Computed values

According to rev-vdW-DF2, H2 adsorbed on Al-terminated γ-TiAl(110) precovered with 13.9 N per nm² (1.37 nm² cell) (remark: the surface itself rearranges; the layer rearranges into a lower form than its reference; an adsorbed state may be short-lived; the layer has a lower arrangement that the search missed; may include a further rebuilding of the surface) has a work function shift upon adsorption of -0.07 eV and a largest harmonic frequency of the adsorbed species of 3779 cm^-1.